Simulation summary

underdense amorphous InGaZnO4 of density 5.53 g/cm³, O atom (neighbours Ga at 1.77 Å (which has 3 O), In at 2.18 Å (5 O), In at 2.21 Å (5 O); 2.66 Å from the defect) at an O vacancy (charge +2; the missing O was bonded to 1 In, 1 Ga and 2 Zn; nearest metals Ga at 2.4 Å, In at 2.5 Å, Zn at 2.5 Å, Zn at 2.8 Å and Ga at 3.2 Å) by r²SCAN with half a core hole (remark: such values missed their lab check; a learned potential made the glass) => shift of the onset of the O K-edge absorption (relative to the same atom without the defect) -0.45 eV, shift of the centroid of the O K-edge absorption (relative to the same atom without the defect) -0.28 eV